DFT results

Zr₂MnCu (space group P4/mmm), P4/mmm ordering, 67% unlike pairs by MACE-MPA-0 (machine-learned potential) -> energy difference ΔE with respect to the P4/mmm arrangement having 33% dissimilar-atom pairs 54.12 meV per atom